{"compound": "Ba4ZnO", "space_group": "Cmcm", "method": "DFT-r2SCAN", "E_f [eV per atom]": -0.96}